Computed values

At the r2SCAN level, LaZn4Ga2 (space group Cmmm, no. 65) (under 5 GPa) shows a longest La bond length in the first coordination shell of 3.389 Å and a ΔV/V of -5.314 %.